{"compound": "SnTi₁₆Pb₁₄BaO₄₈", "space_group": "P4mm", "method": "a switching path (energies and Berry phases in r2SCAN)", "intrinsic coercive electric field Ec [MV/cm]": 5.1}
{"compound": "Sr2Bi2ZnTi3O12", "space_group": "C2", "method": "a switching path (energies and Berry phases in r2SCAN)", "intrinsic coercive electric field Ec [MV/cm]": 9.2}
{"compound": "Bi₂Ge₄Se₇", "space_group": "Cm", "method": "a switching path (energies and Berry phases in r2SCAN+D4)", "intrinsic coercive electric field Ec [MV/cm]": 5.0}
{"compound": "LaBiFe2O6", "space_group": "R3", "method": "a switching path (energies and Berry phases in r2SCAN+U)", "intrinsic coercive electric field Ec [MV/cm]": 7.5}